MnFe3N4 (P-4m2, No. 115), transition: Curie by r²SCAN => energy of the spin-disordered state relative to the magnetically ordered state 176 meV per spin, local magnetic moment size in the magnetically disordered state relative to the ordered state 99 %, pressure change on spin disordering 0.8 GPa